Computed values

## InGaZnO4 in the amorphous phase, O atom (bonded to 2 In, 1 Ga and 1 Zn; 2.58 Å from the defect) at an O vacancy (charge +2; the missing O was bonded to 2 Ga and 1 Zn; nearest metals Ga at 2.1 Å, Zn at 2.2 Å, Ga at 2.6 Å, Zn at 3.0 Å and In at 3.2 Å)
LAK on r2SCAN geometries results
remark: such values missed their lab check; a learned potential made the glass
¹⁷O C_Q: -2.86 MHz